{"formula": "monoclinic Sc₂SrF₈", "sg": "C2/m, monoclinic", "case": "for T = 300 K", "xc": "r2SCAN", "frequency below which heat is carried in 100 nm grains (50%) [cm-1]": 99, "frequency below which heat is carried in 100 nm grains (90%) [cm-1]": 310}